First-principles data

Calculations on the yttrium iron silicide YFe<sub>2</sub>Si<sub>2</sub> [I4/mmm] with SevenNet-0 (machine-learned potential) yield a mean atomic volume of 15 Å3/atom.
With PBE, we obtain for a neutral Hf-on-In antisite defect in InHf<sub>2</sub>C MAX phase [P6<sub>3</sub>/mmc] (32-atom cell) a density of states N(E) averaged over approximately E<sub>F</sub> ± 0.4 eV of 0.408 states/eV per atom.
Calculations on a neutral vacancy on the C sublattice (site 3 of 3) in Si<sub>5</sub>C<sub>3</sub> [P1] (32-atom cell, C-rich) with LDA (remark: doubtful: it includes the strain energy of another functional's geometry) yield an energy of formation of 0.6 eV.
With PBEsol, we obtain for wurtzite Si<sub>0.5</sub>Ge<sub>0.5</sub>(11-20) (5.9 Å film, hydrogen-capped) an ionisation energy of 5.1 eV.
Calculations on SnSi7 [Amm2] with GFN1-xTB (tight binding) yield a calculated E<sub>LUMO</sub> − E<sub>HOMO</sub> of 0.000 eV.
Calculations on the (100) surface of Ni2MnGa [I4/mmm] (5.6 Å film) with PBEsol yield a surface energy γ of 2.1 J/m2.
With PBEsol, we obtain for the (10-10) surface of 2H-SiC [P63mc] (16.1 Å film, hydrogen-capped) an EA of 2.5 eV.
With MACE-MPA-0 (machine-learned potential), we obtain for the vanadium nickel silicide VNiSi [F-43m] (remark: without LO-TO splitting) an ω<sub>max</sub>(Γ) of 309 1/cm.
With PBE+D3(BJ), we obtain for an isolated sheet of BiSbTe<sub>2</sub>Se (remark: doubtful: it includes the strain energy of another functional's geometry) a ΔE<sub>mix</sub> vs. isostructural 2D BiSbTe<sub>3</sub> and 2D BiSbSe<sub>3</sub> of 17.80 meV per atom.
Calculations on ordered In<sub>0.25</sub>Ga<sub>0.5</sub>Al<sub>0.25</sub>Sb<sub>0.5</sub>As<sub>0.5</sub> [Cm] with r2SCAN yield an enthalpy of formation of -0.3 eV/atom.
Calculations on Sn substituting for Bi in a sheet of ordered BiSbS<sub>1.5</sub>Te<sub>1.5</sub> (1 in 4) with HSEsol yield a calculated width of the largest electronic gap close to E<sub>F</sub> of 0.329 eV and a calculated E<sub>LUMO</sub> − E<sub>HOMO</sub> of 0.000 eV.
With rVV10, we obtain for Bi4Sb2STe8 [C2/m] an enthalpy of formation of -0.2 eV/atom.
With PBEsol, we obtain for a film with its surfaces parallel to the (10-10) planes of intermetallic NiCu<sub>2</sub>Al<sub>3</sub> (about 7 Å thick ({211} on the underlying cubic axes), with Sn for the outermost Al) a vacuum work function of 4.4 eV.
Calculations on a neutral vacancy on the Ga sublattice in hexagonal GaInO<sub>3</sub> (30-atom cell, from the pure elements) with PBE+D3(BJ) (remark: doubtful: it includes the strain energy of another functional's geometry) yield an energy of formation of 9.4 eV.
With vdW-DF, we obtain for Pb substituting for Al in wurtzite AlP [P6<sub>3</sub>mc] (1 in 18) a calculated width of the largest electronic gap close to E<sub>F</sub> of 0.937 eV and a calculated E<sub>LUMO</sub> − E<sub>HOMO</sub> of 0.000 eV. Experiment gives undoped AlP (F-43m) a band gap of 2.43 eV.
With PBE, we obtain for the (010) surface of NiAl2 [P21/m] (4.2 Å film) a density of states N(E) averaged over approximately E<sub>F</sub> ± 0.2 eV of 0.545 states/eV per atom.